Compound & Symmetry & Case & Theory & Remark & Result \\
\hline
sinoite (disilicon dinitride oxide) & - & H interstitial adjacent to the H interstitial, charge 0, atom: O with 2 Si at 1.62 Å, 2.3 Å from the defect & PBEsol ΔSCF on r²SCAN geometries & such values missed their lab check & ΔE$_{B}$(O 1s) relative to the perfect crystal -0.10 eV \\
β-silicon nitride & P6$_{3}$/m & O dopant on a N site adjacent to the O interstitial, charge 0, spin 1/2, on the N site with 3 Si at a mean 1.73 Å, about Cs symmetry, nucleus: N with 3 Si at 1.71 to 1.74 Å, 2.58 Å from the atom with the most spin & PBEsol on HSE06 geometries & - & isotropic part of the nitrogen-14 hyperfine tensor 0.39 MHz; ¹⁴N anisotropic hyperfine constant b (A∥ = a + 2b) 2.97 MHz; ¹⁴N nuclear quadrupole coupling constant -1.81 MHz; Voronoi spin population of the atom 0.052 electrons \\
hydroxylated alpha-Al$_{2}$O$_{3}$ (0001) surface with 15.3 bridging OH groups per square nanometre & - & reaction OH* + MeSO3H → O3SMe* + H2O (surface group's replacement), surface cell area 1.37 nm² & HSE06-D3(BJ)//r²SCAN+rVV10 & not checked against measurements & pre-reaction adsorption energy, negative when bound -1.09 eV; overall reaction energy, from separated reactants to separated products -0.85 eV \\
isolated system of one neutral aluminum atom and one neutral chlorine atom & - & lowest-energy electronic solution found, vs. two non-interacting atoms & scalar-relativistic Hartree-Fock & not checked against measurements & E$_{int}$ at R = 0.9 Å 93.38 eV; E$_{int}$ at R = 1 Å 64.64 eV; E$_{int}$ at R = 1.1 Å 43.78 eV; E$_{int}$ at R = 1.2 Å 28.22 eV; E$_{int}$ at R = 1.3 Å 17.02 eV; E$_{int}$ at R = 1.4 Å 9.306 eV \\
first intermediate in the aqueous cleavage of the Si-O bond of SiF3-OSi(OH)3 (a cluster model of SiO2) by HO2⁻ (keeping its O-O bond) & - & 3 further explicit waters, etchant at 1 mol/L, associative path; at this point: adduct & ωB97M-V/SMD//B3LYP-D4 & - & Wiberg bond order (WBO) of the silicon–oxygen bond to the leaving group 0.75; IAO partial charge of the central Si 2.03 e; IAO charge q(O) of the leaving atom -1.03 e \\
In$_{5}$Bi$_{3}$ & I4/mcm & r2SCAN-optimized geometry & HSE06 hybrid DFT & without dispersion, so weakly bound layers or chains may lie too far apart & Fermi velocity averaged over the Fermi surface 6.98 ×10⁵ m/s \\
Ti-substituted Pca2₁ HfO$_{2}$, 12.5% of cation sites & - & (001)-oriented film at +2% biaxial strain, single Hf$_{28}$Ti$_{4}$O$_{64}$ special quasirandom structure & r²SCAN+rVV10 & - & ECN(Ti) 5.6; mean Ti bond length 1.989 Å; ECN(Hf) 6.5; mean Hf bond length 2.130 Å; ECN(O) 3.2; mean O bond length 2.109 Å \\
L12 TaIr3 & Pm-3m & - & RPBE + Boltzmann transport & the same calculation in r2SCAN missed its lab check & ρ$_{ph}$(295 K) 8.85 uOhm cm; ρ$_{ph}$(373 K) 11.5 uOhm cm; ρ$_{ph}$(673 K) 21.6 uOhm cm \\
boron at the Σ3 (111) coherent twin boundary with a [1$\bar{1}$0] tilt axis in fcc rhodium & - & interstitial, 5.33 solute atoms/nm² & LAK + Landauer transport & the same calculation in r2SCAN missed its lab check on pure metals' clean boundaries; the solute hardly binds there; the solute's site lies off the boundary plane; may not be converged & solute-induced increase in specific grain boundary resistance 0.143 fΩ m²; specific resistance 0.210 fΩ m²; average electron reflection coefficient 32.0 %; area-normalised Landauer conductance, G/A 1.519 ×10¹⁵ S/m² \\
an N dangling bond (backed by two Si and one Ga) near the interface of Si3N4 on the polar faces of Al0.25Ga0.75N & - & 1.1 Å into the amorphous Si3N4 from interface 1, the metal face, (0001), of Al0.25Ga0.75N against Si3N4, total charge 0, reaction: N-H + H′2 → N-H′ + HH′ & HSE06 hybrid DFT & one path at one site in one model; an end point may not be fully relaxed; more than one step, with one saddle converged; the path dips below its start; not checked against measurements & E$_{a}$,fwd 1.67 eV \\
otherwise adsorbate-free Si$_{0.5}$Ge$_{0.5}$(001) 2×1 surface, epitaxially strained to Si (−2.0%) & - & reaction SiCl3* → SiCl2* + Cl* (decomposition of an adsorbed fragment; the group's Cl moves to a surface Si atom that is two bonds from its site, and its Si atom bonds to a surface Ge atom that is two bonds from its site) at the two atoms of one dimer (Si-SiCl3 and Si-Cl), surface cell area 2.36 nm² & r²SCAN+rVV10 & one random arrangement of the alloy; the reference surface relaxed to a lower form & R(Cl-Si) in the transition-state geometry, new bond 2.11 Å; R(Si-Ge) in the transition-state geometry, new bond 3.65 Å; d(Si–Cl) at the TS (bond cleaved) 4.13 Å; lower bound on ν‡ (imaginary mode, absolute value) 70 1/cm \\
gas-phase reaction Ti(NMe2)3(OH) → Ti(NMe2)3 + OH & - & - & a collision-limit estimate on r²SCAN-D4//PBE0-D3(BJ) & not checked against measurements & maximum possible log10 k∞ at 200 °C, k∞ in s⁻¹ -36.8; maximum possible log10 k∞ at 300 °C, k∞ in s⁻¹ -27.4; maximum possible log10 k∞ at 400 °C, k∞ in s⁻¹ -20.8 \\
a-InGaZnO$_{4}$ (low density, 4.75 g/cc) & - & O atom (bonded to 2 Ga and 1 Zn; 3.71 Å from the defect) at interstitial H (charge -1; as H on metal; nearest metals In at 1.7 Å, In at 3.0 Å, Ga at 3.2 Å, In at 3.3 Å and Zn at 3.6 Å) & r2SCAN meta-GGA & such values missed their lab check; a learned potential made the glass; usually not the lowest form at this charge; the sign means little, as η is near 1 & ¹⁷O C_Q 4.23 MHz; EFG asymmetry parameter η 0.93 \\
reaction Ru(acac)2(CO)2* → Ru(acac)(CO)2* + acac* on Ru/Si-terminated CsCl-type RuSi(110) & - & acac: acetylacetonate & harmonic transition-state theory on rev-vdW-DF2 & this method missed its lab check on barriers; DFT didn't follow the whole path & log10 of the forward rate coefficient in s⁻¹ at 200 °C 5.0; log10 of the forward rate coefficient in s⁻¹ at 300 °C 6.3; log10 of the forward rate coefficient in s⁻¹ at 400 °C 7.3; log10(k$_{rev}$/s⁻¹) at 300 °C, per site at unit coverages -8.3; reactive sticking coefficient at 300 °C (log10) -6.0 \\
amorphous 1:2:1 indium-gallium-zinc oxide & - & Ga atom (neighbours O at 1.88, 1.88, 1.92, 2.07 and 2.21 Å; nearest metal In at 3.17 Å; 2.52 Å from the defect) at interstitial H (charge 0; as H on metal; nearest metals Zn at 1.7 Å, Ga at 2.5 Å, Ga at 2.8 Å, Ga at 2.9 Å and In at 2.9 Å) & HSE06 on r²SCAN geometries & a learned potential made the glass; this form is never the stable one in HSE06 & l = 0 component of the spin population in the atom's PAW augmentation sphere -0.002 electrons; atomic p spin population (PAW sphere) -0.002 electrons; d-projected spin population within the atomic PAW sphere 0.000 electrons \\
dissociation step [Au(OH)$_{2}$(H$_{2}$O)$_{2}$]⁺ = [Au(OH)$_{3}$(H$_{2}$O)] + H⁺ (aqueous) & - & - & ωB97M-V/C-PCM//B3LYP-D4 with no outer waters and a literature proton hydration energy & the same calculation in ωB97M-V/SMD missed its lab check & pKa (25 °C) -6.9 \\
Ga dangling bond (backed by two As and one O) with added F near the interface of Al2O3 on cation-terminated In0.5Ga0.5As(001) & - & in In$_{0.5}$Ga$_{0.5}$As, 0.3 Å from the lower cation-terminated In$_{0.5}$Ga$_{0.5}$As(001)/Al$_{2}$O$_{3}$ interface (no. 2) & HSE06 hybrid DFT & one site in one model; the passivant also bonds to other atoms & net spin magnetic moment in charge state 0 0.00 μB; nearest-neighbour distance of the F atom (F–Ga), q = 0 1.866 Å; intrinsic atomic orbital charge, F atom, q = 0 -0.50 e \\
the reaction Si3H8* + Cl* → SiH3SiH2SiH2* + HCl* on Si-terminated MnP-type RhSi(011) (axes b < a < c) & - & - & harmonic transition-state theory on r²SCAN+rVV10//rev-vdW-DF2 & the same calculation in rev-vdW-DF2 missed its lab check on barriers; only an estimate, as no saddle converged & log10 of the forward rate constant in s⁻¹ at 200 °C, per site at unit coverages 0.1; log10 of the forward rate constant in s⁻¹ at 300 °C, per site at unit coverages 2.6; log10 of the forward rate constant in s⁻¹ at 400 °C, per site at unit coverages 4.4; log10(k$_{rev}$/s⁻¹) at 300 °C, per site at unit coverages 3.7 \\
gas-phase reaction SiMe2(NMe2)2 + HF → SiMeF(NMe2)2 + CH4 & - & - & CCSD(T)//PBE0-D3(BJ) & - & ΔrH(298 K) -165.9 kJ mol⁻¹ \\
Ru3Al2B2 & Cmmm & r2SCAN structure, axes c < a < b & DFT (PBEsol) & - & a-axis ρ₀λ figure of merit in the constant-mean-free-path approximation 13.1 ×10⁻¹⁶ Ω m²; ρ₀λ product along b (constant mean free path approximation) 20.8 ×10⁻¹⁶ Ω m²; c-axis ρ₀λ figure of merit in the constant-mean-free-path approximation 11.8 ×10⁻¹⁶ Ω m²; ρ$_{0λ}$ from the directionally averaged conductivity in the constant-mean-free-path approximation 14.4 ×10⁻¹⁶ Ω m² \\
MIM structure with a monoclinic ZrO$_{2}$(010) dielectric, TiN(001) electrodes and 5.5 × 10¹⁴ cm⁻² of excess O & - & N atom (bonded to 4 Ti at 1.98 to 2.18 Å; 2.2 Å from the defect's centre; in the electrode's outer plane) at a Ti vacancy (in the electrode's outer plane) in a stack & PBEsol ΔSCF on r²SCAN geometries & atoms' shifts narrowly missed their lab check; one small model of the interface; includes a wider rearrangement of the stack; atoms move off their sites & N 1s chemical shift relative to the same atom in the absence of the defect -0.53 eV; initial-state term of ΔE$_{B}$(N 1s) relative to the same atom in the defect-free model -0.57 eV; final-state contribution to the N 1s core-level shift relative to the same atom without the defect 0.04 eV \\
adsorbed CH$_{3}$ on N/Ti-terminated TiN(100) & - & - & optB88-vdW//rev-vdW-DF2 & the same calculation in rev-vdW-DF2 missed its lab check & adsorption energy E$_{ads}$ (negative = bound) -1.88 eV; formation energy with CH$_{4}$(g) and H$_{2}$(g) as reference states 0.53 eV \\
hexagonal lanthanum oxide & - & O vacancy defect, at the O site with 6 La neighbors (average distance 2.73 Å), spin moment 0 μB in the +2 charge state and 1 μB in the +1 charge state, with the +2 charge state in a metastable structure & HSE06 hybrid DFT & such values missed their lab check & reorganisation energy λ for q = +2, starting at the q = +1 equilibrium geometry 0.85 eV; Huang–Rhys factor in charge state +2, starting from the geometry of charge state +1 39; effective mode energy in charge state +2, one-dimensional +2/+1 configuration coordinate 16 meV; reorganisation energy λ for q = +1, starting at the q = +2 equilibrium geometry 1.02 eV; Huang–Rhys factor in charge state +1, starting from the geometry of charge state +2 40; effective mode energy in charge state +1, one-dimensional +2/+1 configuration coordinate 20 meV \\
hcp Ru(0001) / C40 NbSi2(0001) junction & - & from bottom to top, 3:1 cell coincidence, strain no more than 1.2%, close-packed rows aligned & r2SCAN meta-GGA & an idealized interface; a lower structure may exist & areal Bader charge density of the bottom Ru -4.3 e/nm²; net Bader charge per area of the upper NbSi$_{2}$ 4.3 e/nm² \\
the gas-phase reaction V(NtBu)(OMe)3 → V(NtBu)(OMe)2 + OMe & - & - & ωB97M(2)//PBE0-D3(BJ) & not checked against measurements & bond dissociation enthalpy (BDE) at 298 K 377.4 kJ mol⁻¹ \\
solution-phase process Si(CH$_{3}$)$_{3}$(OSi(OH)$_{3}$) + H$_{2}$O$_{2}$ → Si(CH$_{3}$)$_{3}$(OOH) + Si(OH)$_{4}$ (solvent: water) & - & 1 molar in pure water, molecules treated as undissociated, explicit solvent omitted & r²SCAN-D4/SMD//B3LYP-D4 & checked against only a few measurements & reaction Gibbs energy Δ$_{r}$G at 25 °C 15.0 kJ mol⁻¹ \\
the reaction N(CH3)2* → CH3NCH2* + H* on Si-terminated tetragonal MoSi2(112) & - & - & r²SCAN+rVV10//rev-vdW-DF2 & not checked against measurements & reaction energy E$_{rxn}$, non-interacting separate adsorbates 0.26 eV \\
cubic SiC (3C, F-43m) with 3.12% of the carbon atoms replaced by aluminum (1.5×10²¹ cm⁻³) & - & periodic dopants in the neutral charge state, lattice vectors of the r2SCAN-relaxed undoped host, spin-orbit effects omitted & r2SCAN meta-GGA & not checked against measurements; the valence band edge is ill-defined & calculated mean energy of the lowest minority-spin impurity band in the gap (above the valence band edge) 1.00 eV; calculated bottom of the lowest minority-spin impurity band in the gap (above the valence band edge) 0.86 eV; calculated top of the lowest minority-spin impurity band in the gap (above the valence band edge) 1.49 eV; electron filling of the lowest-energy minority-spin impurity band in the bandgap 96 %; share on Al of the lowest minority-spin impurity band in the gap 20 %; percentage of the lowest-energy minority-spin dopant-induced gap band residing on atoms next to aluminum 33 % \\
bare W(110) & - & reaction [C2H3O2]* + Mo(NtBu)2(NMe2)2 → NMe2* + [C2H3O2]Mo(NtBu)2(NMe2)* (Mo(NtBu)2(NMe2)2 = bis(tert-butylimido)bis(dimethylamido)molybdenum) at a full inhibitor layer of acetic acid (bound by AcOH → C2H3O2* + ½ H2; 7.4 per nm²), less one molecule per cell,, 1.48 nm² cell & optB88-vdW//r²SCAN+rVV10 & not checked against measurements; from a constrained structure, not a true saddle & E$_{TS}$ relative to the separated reactants 4.23 eV; reaction barrier from the adsorbed state 5.05 eV \\
amorphous 1:3:2 indium-gallium-zinc oxide & - & Ga atom (bonded to 4 O; 3.48 Å from the defect) at interstitial H (charge +1; as a hydroxyl; nearest metals Ga at 2.3 Å, Zn at 2.4 Å, Zn at 2.7 Å, Zn at 2.7 Å and Ga at 3.2 Å) & HSE06 on r²SCAN geometries & such values missed their lab check; a learned potential made the glass; the sign means little, as η is near 1 & quadrupole interaction constant C_Q of the ⁷¹Ga nucleus -21.3 MHz \\
Hf$_{0.25}$Zr$_{0.75}$O$_{2}$ (polar orthorhombic Pca2₁) doped with Sc on 6.25% of the cation sublattice and charge-balanced by vacancies on 1.56% of O sites & - & 0 GPa, Zr$_{23}$Hf$_{7}$Sc$_{2}$O$_{63}$ quasirandom supercell, single configuration & r2SCAN meta-GGA & not checked against measurements & Hill average of the bulk modulus, K$_{H}$ 206 GPa; shear modulus (Voigt–Reuss–Hill average) 103 GPa \\
amorphous In-Ga-Zn oxide (In:Ga:Zn = 5:1:3) & - & O atom (neighbours Ga at 1.87 Å (which has 4 O), Zn at 1.88 Å (3 O), Zn at 1.91 Å (4 O); 2.86 Å from the defect) at an O vacancy (charge +2; the missing O was bonded to 2 In and 2 Zn; nearest metals In at 2.4 Å, Zn at 2.5 Å, Zn at 2.5 Å, In at 2.7 Å and Zn at 3.0 Å), 1 eV broadening, energy scale calibrated to ZnO's measured peak & LAK with a full core hole on r²SCAN geometries & such values missed their lab check; a learned potential made the glass & O K-edge XANES onset energy at σ = 0.25 Mb 531.69 eV; normalized first moment of the O K-edge XAS spectrum over 528–548 eV 538.56 eV; energy position of peak 1 of 4 in the O K-edge X-ray absorption near-edge structure 535.0 eV; absorption peak position E$_{peak}$ at the O K edge (peak 2 of 4) 537.9 eV; position of the 3rd of 4 oxygen K-edge X-ray absorption peaks 540.4 eV; O K-edge NEXAFS peak position (4th of 4) 545.0 eV \\